Compound  Symmetry  System  Functional  Remark  Atomic volume [A^3/atom]
Al3PAs2  I-4m2  -  GFN1-xTB (tight binding)  -  21.5
bromine(I) chloride (BrCl)  #63  +1% equibiaxial strain in (100)  rVV10  doubtful: it relaxed to a cell whose proportions differ from the given one's by over 8%  28.7
HfZrTiN3  #164  -  HSE06  -  10.9
CuCNSe  P63mc  -  PBEsol  -  19.2
cadmium diarsenide (CdAs2)  #98  -  PET-OMAD-S (machine-learned potential)  -  24.8
Cd3Zn2Se2S2Te  Imm2  -  HSE06  -  26.1
ordered Zn0.5Cd0.5Se  #156  superlattice with a 2 + 2 repeat  r2SCAN+D4  -  25.4
BaScSi  #129  -  HSE06  -  29.1